Computed values

When Ta2W2Se5Te3 [P3m1] ((0001) plane strained biaxially by +4.5%) is calculated with rev-vdW-DF2, the energy relative to the unstrained cell is 48.26 meV/atom and the mean in-plane stress, positive in tension is 7.024 GPa.
When Ta2O5 [Cm] ([010]–[001] shear strain: +4.5%) is calculated with r2SCAN meta-GGA (remark: doubtful), the hole mass (harmonic mean over directions) is 2.360 m_e.